Calculated properties

Formula; Space group; System; Functional; Theoretical direct gap E_g,dir [eV]
SrTe3; P-421m; at 2 GPa; LDA; 0.748
ScGeTaO6; P42nm; -; revPBE0; 4.821
BeZn4Se4Te; R3m; -; HSE; 2.263
PbZn7O8; P3m1, No. 156; under biaxial strain of +3% in the (0001) plane; r²SCAN; 2.335